First-principles data

NbRhCuIn(1 1 0) surface (No. 216) (d$_{slab}$ = 11.1 Å) was studied in r²SCAN+rVV10, where its surface energy σ equals 2.1 J m⁻².
Sc$_{3}$Ru$_{2}$Ni(1 1 0) surface (No. 123) (d$_{slab}$ = 9.0 Å) was studied in DFT (r2SCAN), where its surface energy σ equals 2.0 J m⁻².